DFT results

Crystal, Space group, System, Theory, Remark, Result
MoPt2SiGe2, Pmc21, "(010) surface plane, 9.3 Å thick film", HISS, -, density of states N(E) averaged over approximately EF ± 0.2 eV 0.308 states/eV per atom
Nb5Te4, I4/m, "(101) surface plane, 10.3 Å thick film", DFT-LDA, -, density of states N(E) averaged over approximately EF ± 0.2 eV 0.602 states/eV per atom
SrLaSi3, Cmcm, -, optB88-vdW, -, density of states N(E) averaged over approximately EF ± 0.2 eV 0.547 states/eV per atom
hexagonal diterbium trioxide, -, "(0001) surface plane, 5.8 Å thick film", DFT (PBEsol), -, density of states N(E) averaged over approximately EF ± 0.2 eV 2.869 states/eV per atom; spin polarization near EF -100 %; max. atomic spin moment ms 5.801 μB
GdPdSb, P63mc, "(10-10) surface plane, 3.9 Å thick film", r2SCAN meta-GGA, -, density of states N(E) averaged over approximately EF ± 0.2 eV 0.346 states/eV per atom; spin polarization near EF 32.82 %; max. atomic spin moment ms 7.173 μB
ZrTiSi, P4/nmm, "(100) surface, 3.8 Å film", WC, -, density of states N(E) averaged over approximately EF ± 0.2 eV 1.544 states/eV per atom
V3Cu, Cmmm, "(010) surface plane, 9.7 Å thick film", r2SCAN+D3(BJ), -, density of states N(E) averaged over approximately EF ± 0.2 eV 0.978 states/eV per atom
TaSn2S4Se2, Cm, "atomically thin sheet, 2-layer", DFT-LDA, "doubtful: the cells may differ in a second way, such as a distortion that only some of them made, so their differences needn't come from the stated change", density of states N(E) averaged over approximately EF ± 0.2 eV 0.222 states/eV per atom
VPt8, I4/mmm, "(110) surface plane, 5.9 Å thick film", HSEsol, -, density of states N(E) averaged over approximately EF ± 0.2 eV 0.555 states/eV per atom
RhAl6Ge2, P-62m, "(10-10) surface plane, 17.5 Å thick film", MS-B86bl, -, density of states N(E) averaged over approximately EF ± 0.2 eV 0.259 states/eV per atom
silicon sesquitelluride (Si2Te3), P-31m, "atomically thin sheet, number of layers: 1", r2SCAN+rVV10, -, density of states N(E) averaged over approximately EF ± 0.2 eV 0.427 states/eV per atom
CoPt5, Cmmm, "(010) surface, 5.8 Å film", HSE06 hybrid DFT, -, density of states N(E) averaged over approximately EF ± 0.2 eV 0.418 states/eV per atom; max. atomic spin moment ms 2.578 μB
FeCo4Ni8, C2/m, "(100) surface plane, 11.6 Å thick film", DFT (PBEsol), -, density of states N(E) averaged over approximately EF ± 0.2 eV 1.190 states/eV per atom; spin polarization near EF -75.81 %; max. atomic spin moment ms 2.658 μB
La2Al2Se, R-3m, "(10-11) surface plane, 14.9 Å thick film", DFT (PBEsol), -, density of states N(E) averaged over approximately EF ± 0.2 eV 0.486 states/eV per atom
rock-salt neptunium monoselenide, -, "(001) surface plane, 11.4 Å thick film", DFT (PBEsol), -, density of states N(E) averaged over approximately EF ± 0.2 eV 3.817 states/eV per atom; spin polarization near EF 88.13 %; max. atomic spin moment ms 3.710 μB
URh2Ge2, P4/nmm, "(100) surface, 4.1 Å film", DFT (PBEsol), not the ground state, density of states N(E) averaged over approximately EF ± 0.2 eV 1.421 states/eV per atom; spin polarization near EF 61.20 %; max. atomic spin moment ms 1.497 μB
TiGe, -, "thin (001)-oriented layer, roughly 9 Å in thickness, outermost Ti sites occupied by Zr", MS1, -, density of states N(E) averaged over approximately EF ± 0.2 eV 0.342 states/eV per atom
SrLaPt2As2, P-3m1, "(11-20) surface plane, 6.4 Å thick film", r2SCAN meta-GGA, -, density of states N(E) averaged over approximately EF ± 0.2 eV 0.861 states/eV per atom
arsenic (As), P-3m1, -, r2SCAN+D3(BJ), -, density of states N(E) averaged over approximately EF ± 0.2 eV 0.112 states/eV per atom
Sr4Mg3Zn2, C2/m, "(110) surface plane, 12.8 Å thick film", r2SCAN meta-GGA, -, density of states N(E) averaged over approximately EF ± 0.2 eV 0.864 states/eV per atom
MnCo, P-3m1, -, r2SCAN meta-GGA, -, density of states N(E) averaged over approximately EF ± 0.2 eV 1.455 states/eV per atom; average vF 2.459 10⁵ m/s
YAuSi, P63mc, "(11-20) surface plane, 10.6 Å thick film", MVS, -, density of states N(E) averaged over approximately EF ± 0.2 eV 0.290 states/eV per atom
ScRhGe, Pnma, "(010) surface plane, 6.2 Å thick film", EV93, -, density of states N(E) averaged over approximately EF ± 0.2 eV 0.609 states/eV per atom
BaAuZn2Si, I4mm, -, HSE06 hybrid DFT, -, density of states N(E) averaged over approximately EF ± 0.2 eV 0.314 states/eV per atom